Computed values

* Sn4Pd2Ni in R-3m: Ziman's formula (on r2SCAN's electron-phonon coupling, with PBEsol's spin-orbit correction) r2SCAN phonon-limited temperature coefficient of resistivity α at 300 K with any correction for spin-orbit coupling 0.347 % per K
* BiTh2Te in P4/mmm, spin-orbit: if heavy: Ziman's formula (on r2SCAN's electron-phonon coupling, with PBEsol's spin-orbit correction) r2SCAN phonon-limited temperature coefficient of resistivity α at 300 K with any correction for spin-orbit coupling 0.341 % per K
* Sc3TeS in P21/m: Ziman's formula (on r2SCAN's electron-phonon coupling, with PBEsol's spin-orbit correction) r2SCAN phonon-limited temperature coefficient of resistivity α at 300 K with any correction for spin-orbit coupling 0.368 % per K
* Au4W2Ta3Mg3 in P4/mmm, spin-orbit: if heavy: Ziman's formula (on r2SCAN's electron-phonon coupling, with PBEsol's spin-orbit correction) r2SCAN phonon-limited temperature coefficient of resistivity α at 300 K with any correction for spin-orbit coupling 0.347 % per K
* Sn3Zr5B in P63/mcm, spin-orbit: if heavy: Ziman's formula (on r2SCAN's electron-phonon coupling, with PBEsol's spin-orbit correction) r2SCAN phonon-limited temperature coefficient of resistivity α at 300 K with any correction for spin-orbit coupling 0.373 % per K
* Al2IrOs in Fm-3m, spin-orbit: if heavy: Ziman's formula (on r2SCAN's electron-phonon coupling, with PBEsol's spin-orbit correction) r2SCAN phonon-limited temperature coefficient of resistivity α at 300 K with any correction for spin-orbit coupling 0.378 % per K
* Zr3Os4Al in R-3m, spin-orbit: if heavy: Ziman's formula (on r2SCAN's electron-phonon coupling, with PBEsol's spin-orbit correction) r2SCAN phonon-limited temperature coefficient of resistivity α at 300 K with any correction for spin-orbit coupling 0.367 % per K
* ScLu2O3 in Pmmn, spin-orbit: if heavy: Ziman's formula (on r2SCAN's electron-phonon coupling, with PBEsol's spin-orbit correction) r2SCAN phonon-limited temperature coefficient of resistivity α at 300 K with any correction for spin-orbit coupling 0.413 % per K
* Sc2SbTe in P4/mmm, spin-orbit: if heavy: Ziman's formula (on r2SCAN's electron-phonon coupling, with PBEsol's spin-orbit correction) r2SCAN phonon-limited temperature coefficient of resistivity α at 300 K with any correction for spin-orbit coupling 0.360 % per K
* RuPtAl2 in P4/mmm: Ziman's formula (on r2SCAN's electron-phonon coupling, with PBEsol's spin-orbit correction) r2SCAN phonon-limited temperature coefficient of resistivity α at 300 K with any correction for spin-orbit coupling 0.356 % per K
* Bi3Lu4Te in Pm-3m, spin-orbit: if heavy: Ziman's formula (on r2SCAN's electron-phonon coupling, with PBEsol's spin-orbit correction) r2SCAN phonon-limited temperature coefficient of resistivity α at 300 K with any correction for spin-orbit coupling 0.343 % per K
* Bi4Sc5Te in I4/m: Ziman's formula (on r2SCAN's electron-phonon coupling, with PBEsol's spin-orbit correction) r2SCAN phonon-limited temperature coefficient of resistivity α at 300 K with any correction for spin-orbit coupling 0.362 % per K
* Mg2HfZr2 in I4/mmm: Ziman's formula (on r2SCAN's electron-phonon coupling, with PBEsol's spin-orbit correction) r2SCAN phonon-limited temperature coefficient of resistivity α at 300 K with any correction for spin-orbit coupling 0.357 % per K
* MoTiHfC3 in R-3m, spin-orbit: if heavy: Ziman's formula (on r2SCAN's electron-phonon coupling, with PBEsol's spin-orbit correction) r2SCAN phonon-limited temperature coefficient of resistivity α at 300 K with any correction for spin-orbit coupling 0.498 % per K
* Mg2PtAg in Fm-3m, spin-orbit: if heavy: Ziman's formula (on r2SCAN's electron-phonon coupling, with PBEsol's spin-orbit correction) r2SCAN phonon-limited temperature coefficient of resistivity α at 300 K with any correction for spin-orbit coupling 0.352 % per K
* AlZn2Hf in P4/mmm, spin-orbit: if heavy: Ziman's formula (on r2SCAN's electron-phonon coupling, with PBEsol's spin-orbit correction) r2SCAN phonon-limited temperature coefficient of resistivity α at 300 K with any correction for spin-orbit coupling 0.363 % per K